titanium indium nitride (Ti2InN) (R-3m, No. 166), (11-20) facet, d_slab = 4.6 Å by HSE06 (remark: doubtful: it includes the strain energy of another functional's geometry) => surface formation energy 1.8 J/m2
Co3Si2 (P-6m2), neutral Si vacancy (8-fold site), 30-atom cell, Co-rich by PET-OMat-S (machine-learned potential) => defect formation enthalpy ΔHf 2.6 eV
CsCl-type caesium hydride(110) surface (Pm-3m, No. 221), d_slab = 10.5 Å by vdW-DF-C09 (remark: doubtful: the pseudopotential, basis or grid may have caused an error) => computed bandgap energy 2.7 eV; vs observed: CsH (Fm-3m): band gap = 4.4 eV (at zero pressure)
intermetallic Ru2IrCuAl2 (P4/mmm, No. 123), gold substitutional on ruthenium (Au_Ru), 1-in-8 replacement by r²SCAN-L (remark: doubtful: it includes the strain energy of another functional's geometry) => substitutional energy -0.2 eV
intermetallic U2Ni2Sn(100) surface (P4/mbm, No. 127), d_slab = 6.7 Å by MACE-MPA-0 (machine-learned potential) => surface formation energy 1.6 J/m2
niobium sesquioxide(0001) surface (R-3, No. 148), d_slab = 9.6 Å by r2SCAN => ionization potential (IP) 4.9 eV
AlGeP(11-20) surface (P3m1, No. 156), d_slab = 3.9 Å by HSE06 => ionization potential (IP) 5.6 eV
magnesium silver gallium selenide (Mg2AgGaSe4) (I-42m, No. 121), (100) facet, d_slab = 14.9 Å by HISS => computed bandgap energy 2.2 eV
FeNaSe2O8 (C2/m, No. 12), fluorine substitutional on oxygen (F_O) (site 3 of 3), 1-in-24 replacement by r2SCAN => computed maximum gap around the Fermi energy 1.425 eV, computed occupied-unoccupied gap 0.022 eV
calcium platinum hydride (CaPtH4) (Immm, No. 71) by PET-MAD-S 1.6 (machine-learned potential) => Voigt–Reuss–Hill shear modulus 15.88 GPa, polycrystalline Young's modulus (Hill) 43.01 GPa, Poisson's ratio (Voigt–Reuss–Hill average) 0.354, longitudinal wave speed cL in a polycrystal 3.377 km/s, S-wave velocity of the polycrystalline material 1.605 km/s, Debye temperature ΘD from the average sound velocity 243.6 K
intermetallic Y2FeIrGa4(110) surface (Amm2, No. 38), d_slab = 8.9 Å by r2SCAN (remark: not the ground state) => surface formation energy 1.7 J/m2
Cd3S2Te (P63mc), (10-10) surface, 7.4 Å film by LDA => E_vac − E_CBM 4.5 eV
Ti3GeC (Cmcm) by HSEsol => electronic density of states near the Fermi level (within about 0.2 eV) 0.468 states/eV per atom
hafnium titanium nitride (HfTi2N2) (Immm, No. 71) by PBEsol => electronic density of states near the Fermi level (within about 0.2 eV) 0.385 states/eV per atom, Voigt–Reuss–Hill shear modulus 141.8 GPa, polycrystalline Young's modulus (Hill) 348.4 GPa, Poisson's ratio (Voigt–Reuss–Hill average) 0.229, longitudinal wave speed cL in a polycrystal 6.963 km/s, S-wave velocity of the polycrystalline material 4.131 km/s
intermetallic Ta2NbW4 (Cm, No. 8), neutral tungsten-site vacancy (V_W) (site 3 of 4), 28-atom host supercell, chemical potentials taken from the elemental phases by PET-OMAD-S (machine-learned potential) => defect formation enthalpy ΔHf 3.9 eV
CuClI (P-1, No. 2) by SevenNet-0 (machine-learned potential) (remark: without LO-TO splitting) => highest Γ-point phonon frequency 265 cm-1